DFT results

[r²SCAN+rVV10] Sr2PdO3 (001) with a TiSi2 (001) (Fddd) overlayer: closest atomic contact across the interface = 1.79 angstrom, interface dipole Δ = 1.37 eV
[r²SCAN+rVV10] LiZnP (110) with a SnS (100) overlayer: interface separation energy = 0.492 J m-2, closest atomic contact across the interface = 2.37 angstrom, interface dipole Δ = 0.0274 eV
[r2SCAN] UNiAs2 [P4/nmm, no. 129], (001)-oriented surface: work function = 4.95 eV
[r²SCAN+rVV10] B6P (0001) with a Ta2C (0001) overlayer, lattice match 2: closest atomic contact across the interface = 2.34 angstrom, interface dipole Δ = -0.0322 eV
[r²SCAN+rVV10] SnO2 (100) with a BiFeO3 (11-20) overlayer, lattice match 2: interface separation energy = 2.10 J m-2, closest atomic contact across the interface = 1.90 angstrom, interface dipole Δ = -1.70 eV
[r²SCAN+rVV10] CaSe (100) with a δ-NbN (100) overlayer (remark: this method failed a lab check: work of separation): interface separation energy = 0.845 J m-2
[r2SCAN] scheelite-type zirconium orthogermanate: incompressibility = 228 GPa [expt.: bulk modulus = 238 GPa]
[r²SCAN+rVV10] rhombohedral Al2O3 (0001) with a ZnPtF6 (01-12) overlayer: interface separation energy = 0.772 J m-2, closest atomic contact across the interface = 1.72 angstrom, interface dipole Δ = 1.36 eV